r²SCAN run on a-InGaZnO4 cooled at a rate of 3 × 10¹² K/s, 12 O atoms (those within 4 Å of the defect) at interstitial H (charge -1; as H on metal; nearest metals Zn at 1.8 Å, In at 2.0 Å, In at 2.4 Å, Ga at 2.7 Å and Ga at 2.7 Å) (remark: not checked against measurements; a learned potential made the glass; usually not the lowest form at this charge; without the cell's charged background, about 0.2 eV higher per unit of positive charge) finished: mean initial-state O 1s binding-energy shift (relative to the same atoms without the defect) = -0.17 eV